Simulation summary

r2SCAN predicts that the Σ5 (310)[001] symmetric tilt coincidence-site-lattice boundary in CsCl-type RhAl with P occupying the Rh site (one segregated atom for every 0.84 nm² of boundary) (remark: not checked against measurements; the solute relaxes over 1 Å off that site) has a segregation energy from a substitutional site in bulk RhAl (negative if bound) (most stable site) of -2.61 eV.
r2SCAN predicts that P substitution for Al at the coincidence-lattice interface between RhAl(110) and O-terminated α-quartz SiO₂(0001) (Al replaced by a solute atom 3.3 Å from the interface, coverage one solute per 1.25 nm², 10 and 6 surface cells matched, relative rotation 0°, SiO₂ strained 0.9% and -1.1%) (remark: not checked against measurements; an idealized interface, with no sites tried inside the SiO2; the partner has distorted) has a segregation energy from a substitutional site in bulk RhAl (negative if bound) of -1.64 eV.